1. Cd2 Hf1 O6 Zr1 [P4/mmm]: r²SCAN computed electronic band gap 0.0 eV
2. Cd1 K4 P2 [R3̄m]: r²SCAN (remark: doubtful) mean clamped-ion dielectric constant 4.458, long-wavelength refractive index n∞ averaged over polarisation directions 2.111
3. Ag1 Co1 Ge4 Ni2 [Pm]: PBEsol average DOS within approximately ±0.2 eV of the Fermi level 0.346 states/eV per atom
4. CsAuBr2Cl [Cm], -1% biaxial strain in the (100) plane: PBEsol cell parameter a 10.73 angstrom, b 10.63 angstrom, c lattice constant 7.622 angstrom, calculated density 5.531 g/cm^3, ⟨dNN⟩ 2.681 angstrom, shortest center-to-vertex distance in the Cs coordination polyhedron 3.728 angstrom
5. Co1 Ni1 Os1 Si6 [P3m1]: PBE average DOS within approximately ±0.2 eV of the Fermi level 0.358 states/eV per atom
6. Hg1 I6 Pb2 [P3m1]: PBE+D3(BJ) directional harmonic mean hole mass ⟨1/mh*⟩⁻¹ 1.000 m_e
7. RuNiSi2 [P4/mmm], at 1.5 GPa: PBE average DOS within approximately ±0.2 eV of the Fermi level 0.363 states/eV per atom, average band velocity magnitude at EF 4.626 10⁵ m/s
8. Ti1 W1 [Pm3̄m], +0.5% biaxial strain in the (001) plane: PW91 average DOS within approximately ±0.2 eV of the Fermi level 1.703 states/eV per atom, average band velocity magnitude at EF 4.386 10⁵ m/s, E(ε) − E(0) 0.409 meV atom⁻¹, mean in-plane stress (negative in compression) 0.798 GPa